Simulation summary

Task: estimate the r2SCAN+rVV10 on rescaled r2SCAN geometries result for a C interstitial (Cᵢ) in RuTi (#221) (most stable site, C next to 2 Ru and 4 Ti, C taken from diamond) (remark: not checked against measurements).
Answer: solution energy (without zero-point energy) 1.52 eV

Q: What does r2SCAN+rVV10 give for the reaction Ta-O-H* + TiCl4 → Ta-O-TiCl3* + HCl (next cycle's ligand exchange; following O-H* + TaCl5 → O-TaCl4* + HCl and then O-TaCl4* + H2O → O-TaCl3(OH)* + HCl and then O-TaCl3(OH)* + H2O → O-TaCl2(OH)2* + HCl and then O-TaCl2(OH)2* + H2O → O-TaCl(OH)3* + HCl and then O-TaCl(OH)3* + H2O → O-Ta(OH)4* + HCl; the grafted Ta is bonded to one O and one OH of the surface) on α-cristobalite SiO₂(101) surface with 4.9 single silanol groups/nm² (1.63 nm² cell)?
A: The H-Cl distance at the transition state (a bond that the reaction forms) is 1.43 Å, the Ti-O distance at the transition state (a bond that the reaction forms) is 1.94 Å, the O-H distance at the transition state (a bond that the reaction breaks) is 1.40 Å, the Ti-Cl distance at the transition state (a bond that the reaction breaks) is 3.20 Å and the lower bound on the transition state's imaginary frequency is 322 cm-1.

Task: estimate the RPBE//rev-vdW-DF2 result for the reaction NiCp(NO)* → Ni(Cp)* + NO* on Al/Ni-terminated NiAl(110) precovered with 6.4 CH3 per nm² (0.94 nm² cell) (remark: the saddle has no imaginary mode on a rigid slab; the reactant is unbound in this method, so this means little).
Answer: activation barrier from the adsorbed reactant 0.86 eV

Q: What does HSE06//r2SCAN+rVV10 give for the reaction O(surface) + 2 HBr(g) → 2 Br(surface) + H2O(g) on (111) surface of cubic bixbyite Y₂O₃, initially clean, after substitution of 2 Br for each of 0.5 O atoms per nm² (1.94 nm² cell) (remark: not checked against measurements)?
A: The mean reaction energy (from zero up to this coverage) is -3.73 eV.

Q: What does HSE06 on r2SCAN geometries give for an O atom (bonded to 3 In and 1 Ga; 3.66 Å from the defect) (the higher in coupling of 2 such) at an O vacancy (charge +2; the missing O was bonded to 4 In; nearest metals In at 2.2 Å, In at 2.6 Å, In at 2.7 Å, In at 3.1 Å and In at 3.6 Å) in amorphous In-Ga-Zn oxide (In:Ga:Zn = 3:1:1) (remark: such values missed their lab check; a learned potential made the glass)?
A: The quadrupole coupling C_Q of ¹⁷O is 2.45 MHz.

Q: What does r²SCAN give for Mg on Hf's site next to interstitial H in HfZrO4 (Pc) (net spin 1 μB at charge 0 and 0 μB at charge -1, in a metastable form at charge -1) (remark: one charge is never the lowest (negative U); the host also self-traps holes; from an extrapolated curve; such barriers missed their lab check, and real ones can be far lower)?
A: The classical capture barrier from the configuration-coordinate curves (hole capture at charge -1) is 0.10 eV and the Marcus capture barrier (hole capture at charge -1) is 0.13 eV.

Task: estimate the optB88-vdW//rev-vdW-DF2 result for MoCp(CO)2(NO) adsorbed on Mo(321) precovered with 10.8 NH per nm² (1.67 nm² cell) (remark: the same calculation in rev-vdW-DF2 missed its lab check on clean surfaces; the surface itself rearranges; an adsorbed state may be short-lived; it may split as it lands).
Answer: adsorption energy (negative if bound) -1.85 eV

Task: estimate the r2SCAN ΔSCF on r2SCAN+rVV10 geometries result for an O atom (in CO2; bonded to C, and to Hf of the surface) of reacted CO2 (turned into CH2NO2 (with NH2 from the slab, on Hf)) on aminated monoclinic HfO2(001), with 3.8 bridging NH2 and 3.8 bridging OH per nm² (coverage 0.95 per nm²) (remark: not checked against measurements; the surface is metastable, as it has a lower form; other products may be lower).
Answer: core-level O 1s binding-energy shift (relative to O bonded to C in gaseous CO2) -5.00 eV, initial-state part of the O 1s shift (relative to O bonded to C in gaseous CO2) -2.51 eV and final-state (screening) part of the O 1s shift (relative to O bonded to C in gaseous CO2) -2.49 eV